Simulation summary

r²SCAN predicts that one nitrogen atom introduced into the amorphous W64B20N16 structure (mean of the values at each cell's most stable position) (remark: a most stable site has a host atom moved to another place, and a lower one may have been missed; a learned potential made the glass) has a distance from N to the nearest host atom of 2.04 Å and a Nc of N of 5.
r²SCAN predicts that an extra N atom in amorphous Ru37Ta37N26 (mean over cells, at the most stable site) (remark: a learned potential made the glass) has a distance from N to the nearest host atom of 2.01 Å and a Nc of N of 4.3.